According to DFT-PBEsol, 2H-AlCuO₂ (+2% isotropic strain within the (11-20) plane) has an E(ε) − E(0) of 10.74 meV per atom and a mean in-plane stress (negative in compression) of 8.927 GPa.
At the DFT-r2SCAN level, orthorhombic MgSiN₂ (-0.8% isotropic strain within the (001) plane) shows an E(ε) − E(0) of 1.823 meV per atom and a mean in-plane stress (negative in compression) of -3.491 GPa.
According to SevenNet-0 (machine-learned potential), beta-Li₃Sb (+3% isotropic strain within the (001) plane) has an E(ε) − E(0) of 2.664 meV per atom and a mean in-plane stress (negative in compression) of 0.786 GPa.
According to SevenNet-l3i5 (machine-learned potential), PtCoF₆ (space group R-3, No. 148) (+0.8% isotropic strain within the (10-10) plane) has an E(ε) − E(0) of 0.343 meV per atom and a mean in-plane stress (negative in compression) of 0.512 GPa.
According to DFT-r2SCAN, Ga₃P₂As (space group I-4m2, No. 119) (-1% isotropic strain within the (001) plane) has an E(ε) − E(0) of 2.091 meV per atom and a mean in-plane stress (negative in compression) of -1.494 GPa.
According to r²SCAN+SOC, double perovskite TaLa₂NaO₆ (-2.4% isotropic strain within the (010) plane) has an E(ε) − E(0) of 9.338 meV per atom and a mean in-plane stress (negative in compression) of -4.653 GPa.
At the DFT-PBEsol level, Cu2ZnSiS2Se2 (space group Fmm2) (-3% biaxial strain in the (001) plane) shows an E(ε) − E(0) of 10.96 meV per atom and a mean in-plane stress (negative in compression) of -3.140 GPa.
According to DFT-PBEsol, C (space group Fd-3m) (+1.2% uniaxial strain along [111]) has an E(ε) − E(0) of 2.758 meV per atom and a σ (uniaxial, tension positive) of 14.02 GPa.
According to DFT-PBEsol, Al₅N₂P₂Sb (space group R3m, No. 160) (under uniaxial strain of +0.75% in the [11-20] direction) has an E(ε) − E(0) of 0.353 meV per atom and a σ (uniaxial, tension positive) of 0.907 GPa.
According to rigid-ion Morse (force field), antifluorite Li₂O (+6.75% shear deformation between [001] and [110]) has an E(ε) − E(0) of 7.863 meV per atom and a shear component of the stress tensor of 4.510 GPa.
At the r²SCAN+D3(BJ) level, TeSe₂ (space group C2/m, No. 12) ((100) plane strained biaxially by -4.5%, remaining dimensions unchanged) shows an E(ε) − E(0) of 40.75 meV per atom and a mean in-plane stress (negative in compression) of -4.711 GPa.
According to MACE-MPA-0 (machine-learned potential), SrLaAsS (space group R3m) (+5.4% shear strain between [11-20] and [0001]) has an E(ε) − E(0) of 10.84 meV per atom and a shear component of the stress tensor of 2.214 GPa.
According to PET-OMat-S (machine-learned potential), Zn₃CdBe₂Te₆ (space group P3m1, No. 156) (+4.5% shear deformation between [1-100] and [11-20]) has an E(ε) − E(0) of 4.099 meV per atom and a shear component of the stress tensor of 1.053 GPa.
According to DFT-r2SCAN, NbAlO₄ (space group I4₁md, No. 109) (+1.5% shear deformation between [001] and [100]) has an E(ε) − E(0) of 0.881 meV per atom and a shear component of the stress tensor of 1.824 GPa.
At the MACE-MPA-0 (machine-learned potential) level, Rb2MgGeTe4 (space group I-42m) (-0.8% biaxial strain in the (100) plane) shows an E(ε) − E(0) of 0.497 meV per atom and a mean in-plane stress (negative in compression) of -0.268 GPa.
According to r²SCAN+SOC, chalcopyrite GaCuTe₂ (under uniaxial strain of -1.5% in the [110] direction) has an E(ε) − E(0) of 1.484 meV per atom and a σ (uniaxial, tension positive) of -1.167 GPa.